First-principles data

We ran DFT-PBEsol on the band of the antisymmetric C-H stretch of CH3 bonded to O (16 modes per cell) on α-cristobalite SiO2(101) with 4.9 OCH3 per nm² (1.6 nm² cell) (remark: not checked against measurements) and found that its surface-normal component of the infrared intensity per cell is 60 km/mol.

When the band of the bend of NH bonded to two Si (the higher in wavenumber of 2 such; 2 modes per cell) at the reacting site after the step N-H* + SiMe2(NMe2)2 → N-SiMe(NMe2)2* + CH4 on β-Si3N4(0001) with 6.0 NH2 and 6.0 NH per nm² (1.5 nm² cell) is calculated with rev-vdW-DF2 (remark: not checked against measurements; the product may have lower forms), the surface-normal component of the infrared intensity per cell is 90 km/mol.

We ran r²SCAN+rVV10 on the band of the bend of GeH bonded to Ge and two Si (2 modes per cell) at the reacting site after the step Si2H6(g) → Si2H5* + H* (at two bonded surface atoms (bare Ge and bare Ge)) on otherwise H-passivated (110) surface of Si (1.3 nm² surface cell) (remark: not checked against measurements; this method's intensities are noisy on Si and Ge, and weak ones by twofold or more; the product may have lower forms) and found that its surface-normal component of the infrared intensity per cell is 1.5 km/mol.

When the band of the bend of OH bonded to Hf (one mode per cell) at the reacting site before the step O-H* + MoO2Cl2 → O-MoO2Cl* + HCl on hydroxylated monoclinic HfO2(-111), with 2.3 terminal OH and 2.3 bridging OH per nm² (1.3 nm² cell) is calculated with rev-vdW-DF2 (remark: not checked against measurements), the surface-normal component of the infrared intensity per cell is 21 km/mol.

We ran rev-vdW-DF2 on the band of the bend of OH bonded to two Al (the highest in wavenumber of 3 such; one mode per cell) at the reacting site after the step O-H* + SiMe3Cl → O-SiMe3* + HCl on hydroxylated α-Al2O3(0001) slab bearing 15.3 bridging OH per square nanometer of surface (1.4 nm² surface cell) (remark: not checked against measurements; the product may have lower forms) and found that its surface-normal component of the infrared intensity per cell is 7.8 km/mol.

We ran DFT-PBEsol on the band of the rock of CH2 bonded to C and N (mixed with the rock of CH3 bonded to C; rock of CH3 bonded to N; the higher in wavenumber of 2 such; 2 modes per cell) at the reacting site after the step O-H* + Hf(NEtMe)4 → O-Hf(NEtMe)3* + HNEtMe on Ge(100)-(2×1), with one OH and one H on each dimer, and every OH on the same side of the row (1.3 nm² cell) (remark: not checked against measurements; the product may have lower forms; rough, from few k-points) and found that its in-plane infrared intensity Ix + Iy per cell is 31 km/mol.

We ran r²SCAN+rVV10 on the band of the antisymmetric Zr-F stretch of F bonded to three Zr (mixed with the Zr-F stretch of F bonded to two Zr; 3 modes per cell) on fluorinated monoclinic ZrO2(-111), with 18.0 F per nm² (1.3 nm² surface cell) (remark: not checked against measurements) and found that its surface-normal component of the infrared intensity per cell is 4.8 km/mol.